With LDA, we obtain for In at the Mo position (In_Mo) in TaMoS4 (P-6m2) (1 in 4) a density of states within about 0.4 eV of the Fermi level of 0.597 states/eV per atom.
Calculations on a two-dimensional structure of Sn2SeS3 (P-3m1) (3 layers) with r2SCAN+rVV10 yield an ionization energy of 6.74 eV.
With GGA-PBEsol, we obtain for Al8AsP3Sb4 (R3m) a formation energy of -0.25 eV/atom.
Calculations on a neutral Sr interstitial in SrCu2Sb2 (P4/nmm) (30-atom cell, from the pure elements) with revTPSS (remark: doubtful: it includes the strain energy of another functional's geometry) yield a formation energy of 3.34 eV.